Simulation summary

At the r2SCAN+rVV10 level, the band of the umbrella of CH3 bonded to Ga (2 modes per cell) at the reacting site after the step O-SiMe3* + GaMe3 → O-GaMe2* + SiMe4 (earlier: SiMe3(NMe2) binds at O-H and loses NMe2 as HNMe2) on (101)-oriented alpha-cristobalite SiO2 with 4.9 Q3 Si-OH surface sites per nm² (computational cell 1.6 nm² in area) (remark: such values missed their lab check in r2SCAN+rVV10; the product may have lower forms) shows a harmonic wavenumber (intensity-weighted mean) of 1228 cm-1 and a harmonic wavenumber with D in place of H of 957 cm-1.